Calculated properties

Ta7Ge (F4132), no spin / r²SCAN / formation enthalpy: -0.1 eV atom⁻¹
MgSnSe (Cm) / r2SCAN+rVV10 / formation enthalpy: -0.9 eV atom⁻¹
YNiPt (P6₃/mmc) / r²SCAN / formation enthalpy: -0.8 eV atom⁻¹
OsV₂O₆ (P4̄2₁m) / r²SCAN / atomic volume: 10 Å³ per atom
Pb₂TiO₃ (I4mm) / r2SCAN+U+rVV10 / atomic volume: 16 Å³ per atom
Sr₄O₂(SO₄)S (P1̄) / r²SCAN / atomic volume: 17 Å³ per atom
LiSr₃OsO₆ (C2) / HSE06 / theoretical band gap: 2.8 eV
MgGaCl₃ (R3̄c), (011̄2) surface plane / r²SCAN / surface energy: 0.2 J m⁻²